Calculated properties

crystal, space group, system, theory, remark, result, experiment
CaAlBiO, P63mc, -, PBEsol, without LO-TO splitting, highest optical phonon frequency at Γ 749 cm-1, -
monoclinic Ag3CuIn2, Pm, -, PET-OMat-S (machine-learned potential), -, formation energy per atom 0.00 eV per atom, -
rhombohedral InGaSb2, R3m, -, LDA, -, mean density of states in a window of roughly ±0.2 eV centred on EF 0.039 states/eV per atom, -
tetragonal Sr2MnO2Cl2, I4/mmm, -, PBEsol, -, "speed of sound (shear waves, polycrystal) 2.724 km s⁻¹; Debye temperature derived from elastic moduli 346.3 K", -
tetragonal Li2MgH4, I4/mmm, -, WC, -, formation energy per atom -0.21 eV per atom, -
Mg4AuCu, I422, -, PBEsol, without LO-TO splitting, highest optical phonon frequency at Γ 264 cm-1, -
FeCoPt2Ni4, C222, -, r2SCAN, -, mean density of states in a window of roughly ±0.4 eV centred on EF 0.800 states/eV per atom; spin polarization near the Fermi level -65.51 %; highest phonon frequency at q = 0 for the cell used in the calculation 267.4 cm-1; highest spin magnetic moment among all atomic sites 3.308 μB; ΔE_mix vs. I-4m2 CoPtNi2 and I-4m2 FePtNi2 -3.252 meV atom⁻¹, -
Sr3As2P, P-62m, -, HSE06, -, theoretical band gap 0.73 eV, -
trigonal zinc diphosphide (ZnP2), P-3m1, lattice parameters set to HgP2 values, r2SCAN+rVV10, -, avg. NN distance rNN 2.589 Å; avg. NN distance at the Zn site (12 neighbors) 3.445 Å, -
tetragonal RbK3O2, P-4m2, -, optPBE-vdW, -, hole effective mass (harmonic mean over directions) 3.702 m0, -
CaGeO, P4/nmm, on the lattice of CaGeN, WC, -, mean density of states in a window of roughly ±0.2 eV centred on EF 0.270 states/eV per atom, -
cubic cobalt mononitride (CoN), F-43m, -4.5% uniaxial strain parallel to [110], PET-OMAD-S (machine-learned potential), -, energy relative to the unstrained structure 7.175 meV atom⁻¹; applied uniaxial stress (σ > 0 for tension) -6.269 GPa, -
tetragonal PtAl4Si, P4/mmm, -, HSE06, -, formation energy per atom -0.54 eV per atom, -
In3Ga3As2P4, Pmm2, -, B1WC, -, theoretical smallest valence-to-conduction band gap at the same k-point 1.381 eV, -
orthorhombic RhAsS, Pmn2_1, -, HLE17, doubtful: the gap is so narrow that the bands may be crossed or inverted, theoretical band gap 0.03 eV, RhAsS (phase not stated): band gap 1.2 eV
monoclinic RbKTl2BrCl3, Pm, -, PBEsol, -, "speed of sound (shear waves, polycrystal) 1.341 km s⁻¹; Debye temperature derived from elastic moduli 138.8 K", -
tetragonal K2Na2SSe, P4mm, -, HSE06, -, theoretical band gap 3.15 eV, -
orthorhombic Ba2ScAlO5, Imma, -, LAK, doubtful: it includes the strain energy of another functional's geometry, formation energy per atom -3.41 eV per atom, -
Y6P3Te2S, C2/m, -, vdW-DF3-opt1, -, volume 24.0 Å³ per atom, -
tetragonal Co2HfGa, P4/mmm, -, HSE12, doubtful: the cell and its end members may not have kept one structure, ΔE_mix vs. Pm-3m CoGa and Pm-3m CoHf 270.6 meV atom⁻¹, -
ZrNi2P2, I4/mmm, +0.5% biaxial strain in the (100) plane, HSE06, -, theoretical band gap 0.00 eV, -
trigonal Al4AsSb3, P3m1, -, PBEsol, -, lattice parameter a 4.266 Å; length of lattice vector c 14.05 Å; density ρ 4.112 g/cm^3; avg. NN distance rNN 2.589 Å, -
orthorhombic Al3GaP2AsSb, Pmm2, -, HISS, -, conduction-band effective mass 0.27 m0, -
tetragonal NaBaAgSnS4, I-4, at 3 GPa, r2SCAN, -, lattice parameter a 7.020 Å; length of lattice vector c 7.846 Å; density ρ 4.425 g/cm^3; avg. NN distance rNN 2.550 Å; minimum distance from Ba to its nearest neighbors 3.257 Å; longest center-to-vertex distance in the Ba coordination polyhedron 3.276 Å, -